formula  system  method  remark  result
dissociation SiH3Cl* → SiH2Cl* + H* on the mixed Ru/Si-terminated RuSi(110) surface (CsCl structure) precovered with 3.1 PF3 per nm²  A = 0.97 nm²  r²SCAN+rVV10//rev-vdW-DF2  the same calculation in rev-vdW-DF2 missed its lab check on clean surfaces' barriers  activation energy of the reverse reaction from the separately adsorbed products 0.47 eV; saddle-point energy with respect to the gaseous reactant -1.22 eV; E_TS(covered) − E_TS(clean), both relative to the gas phase 0.25 eV
bond-breaking step H2O* → OH* + hydrogen adatom on molybdenum (321) with a preadsorbed (CH3)3CN density of 3.0 nm⁻²  A = 1.67 nm²  RPBE//rev-vdW-DF2  the layer has a lower arrangement that the search missed; counts from the reactant's rearranged layer; the top may be too high, as its layer is in a higher form than the reactant's; the search may have missed a lower arrangement of the layer  activation energy of the reverse reaction from the separately adsorbed products 2.42 eV
SiH3Cl* → SiH2Cl* + H* step on a RhSi(011) surface (MnP type, b < a < c) terminated by Si and precovered with 12.6 Si atoms per nm²  A = 1.58 nm²  RPBE//rev-vdW-DF2  the search may have missed a lower arrangement of the layer  activation energy of the reverse reaction from the separately adsorbed products 1.17 eV; saddle-point energy with respect to the gaseous reactant 0.61 eV
reaction Si2H6* → 2 SiH3* on Si-terminated Mo3Si(110) precovered with 3.0 CO per nm²  A = 1.35 nm²  optB88-vdW//rev-vdW-DF2  the same calculation in rev-vdW-DF2 missed its lab check on clean surfaces' barriers  activation energy of the reverse reaction from the separately adsorbed products 0.65 eV; saddle-point energy with respect to the gaseous reactant -1.42 eV
the reaction SiH2I2* → SiH2I* + I* on Si-terminated CoSi2(111) precovered with 2.7 Me-amd per nm²  1.49 nm² cell, Me-amd: N,N'-dimethylacetamidinate  RPBE//rev-vdW-DF2  the layer rearranges into a lower form than its reference; an adsorbed state may be short-lived; the layer has a lower arrangement that the search missed; the barrier may be too low, as DFT didn't follow the whole path  activation energy of the reverse reaction from the separately adsorbed products 1.70 eV
cleavage of Si2H6* into SiH3SiH2* and H* on the (100) face of Co/Si-terminated CoSi predosed with 3.2 Me-amd per square nanometre  1.56 nm² cell, Me-amd: N,N'-dimethylacetamidinate  r²SCAN+rVV10//rev-vdW-DF2  the same calculation in rev-vdW-DF2 missed its lab check on clean surfaces' barriers; the layer rearranges into a lower form than its reference; the layer has a lower arrangement that the search missed; the slab's lower magnetic state isn't used  activation energy of the reverse reaction from the separately adsorbed products 0.14 eV
the reaction AlH(CH3)2* → Al(CH3)2* + H* on Al-terminated RuAl(100) precovered with 2.5 (EtCp) per nm²  1.61 nm² cell  rev-vdW-DF2  this method missed its lab check on clean surfaces' barriers; the layer rearranges into a higher form than its reference, and a lower one may exist; an adsorbed state may be short-lived; the search may have missed a lower arrangement of the layer  activation energy of the reverse reaction from the separately adsorbed products 0.53 eV
reaction Si3H8* + F* → SiH3SiH2SiH2* + HF* on Si-terminated tetragonal WSi2(112) precovered with 14.5 F per nm²  A = 1.24 nm²  rev-vdW-DF2  this method missed its lab check on clean surfaces' barriers; the surface itself rearranges; the layer rearranges into a lower form than its reference; the layer rearranges into a higher form than its reference, and a lower one may exist; the layer has a lower arrangement that the search missed; may include a further rebuilding of the surface  activation energy of the reverse reaction from the separately adsorbed products 1.83 eV
the reaction CH3CH2OH* → CH3CHOH* + H* on Ru(0001) precovered with 11.8 F per nm²  1.02 nm² cell  RPBE//rev-vdW-DF2  includes a transfer of charge that depends on the cell, and is probably overstated  activation energy of the reverse reaction from the separately adsorbed products 2.33 eV
O2(a) → 2 O(a) over Rh(211) predosed with Cl to 5.6 atoms/nm²  A = 1.07 nm²  RPBE//rev-vdW-DF2  the saddle is mainly another motion than the bond's breaking  activation energy of the reverse reaction from the separately adsorbed products 1.71 eV; E_TS(covered) − E_TS(clean), both relative to the gas phase 1.58 eV
reaction Ta((CH3)3CN)* → Ta* + (CH3)3CN* on Al-terminated Al3Ta(110) precovered with 17.2 Al per nm²  A = 1.4 nm²  rev-vdW-DF2  this method missed its lab check on clean surfaces' barriers; the surface itself rearranges; an adsorbed state may be short-lived; the barrier may be far too high, as the path may not begin at the reactant's lowest pose; a lower path, on which other bonds change too, may exist; only an estimate, as no saddle converged  activation energy of the reverse reaction from the separately adsorbed products 2.19 eV
CH3* scission to CH2* + H* on Si-terminated PtSi (011) (axis convention b < a < c) precovered by 15.8 Si nm⁻²  A = 1.58 nm²  rev-vdW-DF2  this method missed its lab check on clean surfaces' barriers; the surface itself rearranges; the layer rearranges into a lower form than its reference; an adsorbed state may be short-lived; the barrier may be too high, as the path starts above the reactants' lowest state; the search may have missed a lower arrangement of the layer  activation energy of the reverse reaction from the separately adsorbed products 2.09 eV